First-principles data

We ran PET-MAD-S 1.6 (machine-learned potential) on a neutral Hf vacancy (site 4 of 5) in Hf7ZrC4N4 [Fmm2] (32-atom cell, from the pure elements) and found that its energy of formation is 4.5 eV.